Formula & Space group & Theory & Result \\
\hline
SrZnGa2S5 & No. 19 & r2SCAN & E_f -1.23 eV per atom \\
silicon monobromide (SiBr) & No. 164 & HSE06 & theoretical Eg 1.88 eV \\